* amorphous SiO2 with 4.1 OH per 100 Å² of surface, reaction Ru(chd)(CO)3 → Ru(chd)(CO)2* + CO (Ru(chd)(CO)3 = tricarbonyl(1,3-cyclohexadiene)ruthenium) at a full inhibitor layer of bis(dimethylamino)dimethylsilane (bound by SiMe2(NMe2)2 + H* → SiC4H12N* + C2H7N; 2.1 per nm²), less one molecule per cell,, 1.45 nm² slab cell, gas phase at 10 Pa: transition-state theory on ωB97M-V//r2SCAN+rVV10 (remark: not checked against measurements; one patch of a glass that a learned potential made; the reference layer relaxed to a lower form; the slab has a lower form; with estimated vibrations) lg(r_net / s⁻¹) per site, competing pathways excluded, T = 150 °C -8.2, lg(r_net / s⁻¹) per site, competing pathways excluded, T = 250 °C -6.6, lg(r_net / s⁻¹) per site, competing pathways excluded, T = 350 °C -5.5
* β-Si3N4(0001) surface terminated with 6.0 OH nm⁻² and 6.0 NH nm⁻², reaction O-H* + Ru(EtCp)2 → O-Ru(EtCp)* + EtCpH (Ru(EtCp)2 = bis(ethylcyclopentadienyl)ruthenium) at a full inhibitor layer of (dimethylamino)trimethylsilane (bound by SiMe3(NMe2) + H* → SiC3H9* + C2H7N; 2.0 per nm²), less one molecule per cell,, 1.50 nm² slab cell, gas phase at 10 Pa: transition-state theory on optB88-vdW//r2SCAN+rVV10 (remark: not checked against measurements; from a constrained structure, not a true saddle; the slab has a lower form; with estimated vibrations) lg(r_net / s⁻¹) per site, competing pathways excluded, T = 150 °C -12.1, lg(r_net / s⁻¹) per site, competing pathways excluded, T = 250 °C -7.8, lg(r_net / s⁻¹) per site, competing pathways excluded, T = 350 °C -5.7